Computed values

formula & symmetry & method & result & experiment \\
\hline
SiO2 (silicon(IV) oxide) & No. 194 & r²SCAN & net magnetic moment 0.00 μB/atom & - \\
PtCo7 & No. 164 & r²SCAN & largest atomic moment 1.98 μB; magnetisation 1.68 T; size of the spin polarisation at Fermi level 63 %; lead of parallel spins over the best other order 66 meV per magnetic atom & - \\
CaKAs & No. 194 & HSEsol & calculated band gap 1.43 eV & - \\
ZnSn2Cl6 & P2/c & r2SCAN+rVV10 & volume 27.9 Å³/atom & - \\
LiNbB2O6 & No. 148 & HSE06 & net magnetic moment 0.00 μB/atom & - \\
FeCuLiS2 & No. 11 & r²SCAN & volume 15.6 Å³/atom & - \\
NaCuFe2Se3S & Cm & r²SCAN & formation energy -0.60 eV/atom & - \\
Cr2CuSe3Cl & No. 76 & r2SCANh & net magnetic moment 0.86 μB/atom & Cr2CuSe3Cl (spinel, Fd-3m): saturation moment per atom 0.629 μB \\